Simulation summary

[r2SCAN] intermetallic LaUBe26 (space group F432): 5d orbital population per La atom (occupied states) = 2.2, centre of gravity of the occupied La 5d states with respect to the Fermi energy = -2.55 eV, 4f orbital population per La atom (occupied states) = 0.1, centre of gravity of the occupied La 4f states with respect to the Fermi energy = -2.08 eV, 6d orbital population per U atom (occupied states) = 2.7, centre of gravity of the occupied U 6d states with respect to the Fermi energy = -2.77 eV
[r2SCAN+rVV10] rubidium iron selenide (RbFe2Se3) (space group Cmcm): elastic constant C44 = 8.3 GPa, elastic constant C55 = 19.4 GPa, elastic constant C66 = 13.5 GPa
[r2SCAN] BaSrGaSi (space group Amm2): magnitude of the Sr quadrupole coupling constant = 22.9 MHz, highest-frequency Sr NQR line = 3.71 MHz, electric field gradient Vzz at Ga = -2.61 ×10²¹ V/m², EFG asymmetry parameter η at the Ga site = 0.89, magnitude of the Ga quadrupole coupling constant = 10.8 MHz, highest-frequency Ga NQR line = 6.05 MHz
[r2SCAN] CrAu3 (space group Pmmn): magnetization M = 0.00 μB/atom
[r2SCAN+rVV10] C6H14N2O9 (space group C2/c): energy above the convex hull = 101 meV atom⁻¹, atomization energy per atom = 4.48 eV per atom, volumetric mass density = 1.59 g/cm³
[r2SCAN shifted to the HSE06 gap] copper zirconium fluoride (CuZrF6) (space group P-1): direct-transition absorption onset at α = 1 × 10⁴ cm⁻¹ = 4.78 eV, calculated absorption threshold measured from the band-gap energy = 0.06 eV, direct-transition absorption onset at α = 10 × 10⁴ cm⁻¹ = 6.50 eV, absorption coefficient at 589 nm from direct transitions = 0.00 per μm, ideal solar cell efficiency for a 0.5 μm thick absorber with direct absorption only = 0.0 %
[r2SCAN] AuO(OH) (space group P-1): effective mass of electrons = 1.10 m_e
[r2SCAN] Sc8C3Se2 (space group C2/m): magnetization M = 0.08 μB/atom
[r2SCAN] YZr2Cu (space group Immm): reflectance dip wavelength = 570 nm, minimum reflectance of the dip = 53 %
[r2SCAN] indium tantalum selenide (InTaSe2) (space group P-6m2): CIE 1976 lightness = 67, CIELAB red-green coordinate a* = 5, CIELAB b* = 5, C* (CIELAB color) = 7
[r2SCAN] Ba3Zn2Sn3 (space group Cmcm): E_f = -0.61 eV per atom
[r2SCAN] EuB2H6 (space group C2/m): me* along b = 0.43 m_e, electron m* at 16° relative to the c axis = 0.56 m_e, electron effective mass m* along a direction tilted 16° from the reciprocal axis a* = 1.2 m_e
[r2SCAN] intermetallic Ta2MnRu (space group Fm-3m): bulk modulus K = 263 GPa
[r2SCAN] intermetallic ScZrMnNi3 (space group R3m): relative change in magnetic moment per unit volumetric strain, (dM/M)/(dV/V) = 1.08, modulus of hydrostatic compression = 141 GPa
[r2SCAN] intermetallic MnIrZnGa (space group F-43m): real part of the dielectric constant at a wavelength of 633 nm = -0.08, imaginary part of the dielectric constant at a wavelength of 633 nm = 12
[r2SCAN shifted to the HSE06 gap] Ba2CuWO6 (space group I4/mmm): ordinary index no at 589 nm (E ⊥ c) = 2.27, refractive index n in the crystallographic c direction at λ = 589 nm = 2.06
[r2SCAN] Zr6ON (space group R-3): bulk modulus K = 139 GPa
[r2SCAN] skutterudite Sn3Ir2Se3 (space group R-3): energy above the convex hull = 0.0 meV atom⁻¹, atomization energy per atom = 4.48 eV per atom, volumetric mass density = 8.85 g/cm³, formation energy per atom including spin-orbit coupling = -0.518 eV per atom [experiment: density = 9.054 g/cm³ (rhombohedral, calculated from X-ray cell)]
[r2SCAN] intermetallic Ce2Ru2Pb (space group Cmmm): 6s orbital population per Pb atom (occupied states) = 1.5, centre of gravity of the occupied Pb 6s states with respect to the Fermi energy = -8.81 eV, 6p orbital population per Pb atom (occupied states) = 2.5, centre of gravity of the occupied Pb 6p states with respect to the Fermi energy = -2.15 eV
[r2SCAN] Mg8Ag2In (space group C2/m): ρλ along the worst axis = 17.3 ×10⁻¹⁶ Ω m²
[r2SCAN] intermetallic Sr2ScNi9 (space group R-3m): atomic volume = 14.5 A^3/atom
[r2SCAN+rVV10] niobium vanadium selenide (NbV2Se6) (space group C2/m): E_f = -0.89 eV per atom
[r2SCAN+rVV10 shifted to the HSE06 gap] cesium niobium chloride (Cs3NbCl7) (space group P4/mbm): refractive index n (λ → ∞) = 1.76, ion-clamped dielectric constant = 3.09, index of refraction at 589 nm = 1.80, zero-frequency electronic birefringence Δn(0) = 0.017, birefringence at 589 nm = 0.018, direct-transition absorption onset at α = 1 × 10⁴ cm⁻¹ = 3.54 eV
[r2SCAN] Au8In2Sb (space group C2/m): electric field gradient Vzz at In = 15.7 ×10²¹ V/m², EFG asymmetry parameter η at the In site = 0.15, magnitude of the In quadrupole coupling constant = 294 MHz, highest-frequency In NQR line = 48.8 MHz, electric field gradient Vzz at Sb = -15.6 ×10²¹ V/m², EFG asymmetry parameter η at the Sb site = 0.52